Computed values

MgZrRhGa in F-43m was studied in WC, where its mean density of states in a window of roughly ±0.4 eV centred on EF equals 0.443 states/eV per atom. A neutral vacant tantalum site (next to 4 S and 2 Se) in Ta₃MoS₆Se₂ in Imm2 (vs. pure elements, 24 atoms/cell) was studied in SOGGA (remark: doubtful: it includes the strain energy of another functional's geometry), where its E_f equals 6.22 eV. Within r2SCAN+D4, the In₃Al₂P₅(010) surface in Cm (film thickness 4.0 Å) is found to have an electron affinity (EA) of 3.58 eV. Within SevenNet-l3i5 (machine-learned potential), LaZn3Al in I4mm is found to have an average volume per atom of 20.2 Å³ per atom. Gold incorporated on the tungsten sublattice in ε-Fe2N-type W₂C (sublattice concentration 1/18) was studied in HSE, where its mean density of states in a window of roughly ±0.4 eV centred on EF equals 0.361 states/eV per atom. Within HSEsol, BeZnSe2 in Pmn21 is found to have a calculated minimum direct band gap of 3.249 eV. Within HSE, the In₂GeTe(110) surface in I-42d (film thickness 9.0 Å) is found to have an electron affinity (EA) of 3.63 eV. Within HSE, the Rb₂CaCl₂I₂(100) surface in I4/mmm (film thickness 10.6 Å) is found to have a mean nearest-neighbor separation of 3.039 Å, a slab thickness d between the centres of the outermost atoms of 8.328 Å and a separation of the closest pair of atoms of 2.660 Å.